## chlorine-on-oxygen substitutional defect in InGaZnO4 (amorphous, low density, 4.75 g/cm³), n-type limit (EF at the CBM), chemical potentials set by ½Cl2 and ½O2, original first shell of the O site: Ga at 1.80 Å, Zn at 1.91 and 2.10 Å
r2SCAN results
remark: a learned potential made the glass; not checked against measurements; one site in one model
formation energy in charge state +1: 0.87 eV